Simulation summary

According to r2SCAN meta-GGA, Al_Ga accompanied by added F near the interface of an a-SiO2 layer on a-InGaZnO4 (model #2) (at a depth of 6.4 Å in amorphous InGaZnO4 from interface 1) (remark: one site in one model; includes a wider rearrangement of the stack; not checked against measurements) has a binding energy (positive if bound) relative to interstitial F 7.0 Å into the amorphous InGaZnO4, Fermi level at the VBM of amorphous InGaZnO4 of 0.76 eV.